compound; symmetry; functional; result
hexagonal YIr₃Cu₂; P6/mmm, hexagonal; DFT-r2SCAN; "Vzz(Y) 1.60 ×10²¹ V/m²; Y-site field-gradient asymmetry parameter 0.00; Vzz(Cu) -4.66 ×10²¹ V/m²; Cu-site field-gradient asymmetry parameter 0.00; size of the Cu NMR quadrupolar coupling CQ 24.8 MHz; Cu NQR frequency ν_NQR (highest line) 12.4 MHz"
tetragonal ordered ZrSn₀.₅Si₀.₅Te; P4̄m2, tetragonal; DFT-r2SCAN; "Vzz(Si) -4.53 ×10²¹ V/m²; Si-site field-gradient asymmetry parameter 0.00; Vzz(Te) -2.27 ×10²¹ V/m²; Te-site field-gradient asymmetry parameter 0.07"
monoclinic Au₄SnSb; C2/m, monoclinic; DFT-r2SCAN; "Vzz(Sn) 9.67 ×10²¹ V/m²; Sn-site field-gradient asymmetry parameter 0.21; Vzz(Sb) -2.87 ×10²¹ V/m²; Sb-site field-gradient asymmetry parameter 0.75; size of the Sb NMR quadrupolar coupling CQ 37.7 MHz; Sb NQR frequency ν_NQR (highest line) 10.4 MHz"
Mg3AgIn2; P4/mmm; DFT-r2SCAN; "Vzz(Ag) 3.59 ×10²¹ V/m²; Ag-site field-gradient asymmetry parameter 0.00; Vzz(In) -2.84 ×10²¹ V/m²; In-site field-gradient asymmetry parameter 0.00; size of the In NMR quadrupolar coupling CQ 53.1 MHz; In NQR frequency ν_NQR (highest line) 8.85 MHz"